Within PBEsol on r2SCAN+rVV10 geometries, a ferroelectric o-phase (Pca21) Hf0.5Zr0.5O2 (001) layer between two grounded W (110) contacts (8 cation layers thick, ordered cation sublattice, bcc W matched to the film's in-plane cell, single-domain model with abrupt interfaces, polarization taken relative to cubic fluorite, Ru-substituted first electrode plane at the top interface) (remark: not checked against measurements; an electrode reconstructed) is found to have a shift in the average of the top and bottom electron barriers on switching the polarization from down to up of 0.05 eV and a [E(P↑) − E(P↓)]/A of -0.58 J/m2.

An O atom (neighbours Zn at 1.96 Å (which has 5 O), Zn at 1.99 Å (4 O), Zn at 2.00 Å (4 O), In at 2.21 Å (6 O)) in InGaZnO4 quenched into the amorphous state at 3 K ps⁻¹ (defect-free, melt-quenched sample 6) was studied in LAK ΔSCF on r2SCAN geometries (remark: not checked against measurements; a learned potential made the glass), where its oxygen 1s core-level binding energy minus its mean value in the film without defects equals -0.41 eV.